According to HSE06, rhombohedral K₆NaCaScC₆N₁₂ (R3m) (temperature: 300) has a largest principal value of the lattice thermal conductivity tensor at 300 K (HSE06, phonon BTE) of 1.00 W/m·K, a Tr(κ_L)/3 of the isotope-pure crystal at 300 K from the phonon Boltzmann equation with HSE06 of 0.89 W/m·K, a HSE06-BTE ratio of four-phonon to total scattering for heat-conducting modes at T = 300 K of 40.1 %, a mean free path above which phonons carry half of the heat at 300 K (Boltzmann transport, HSE06) of 3.6 nm, a BTE-calculated a-axis lattice thermal conductivity κ_L at T = 300 K at the HSE06 level of 1.00 W/m·K and a lattice thermal conductivity along the b axis at 300 K from the Boltzmann transport equation with HSE06 of 1.00 W/m·K.
At the r²SCAN+rVV10 level, the (001) face of orthorhombic BeCl₂ (Cmce) shows an E_surf of 0.1 J m⁻².